Computed values

Within HSE06, a substitutional Au impurity (Au_Ge) in Ge (at the measured lattice, charge 0, spin 1/2, about Cs symmetry, nucleus: Ge with 3 Ge at 2.41 to 2.47 Å and 1 Au at 2.48 Å, 3.89 Å from the atom with the most spin) (remark: sensitive to the k-mesh; rough, as it's sensitive to the k-mesh; the isotropic part lacks core polarization) is found to have an isotropic ⁷³Ge hyperfine coupling a of 5.74 MHz and an axial ⁷³Ge hyperfine coupling b (A∥ = a + 2b) of 1.00 MHz.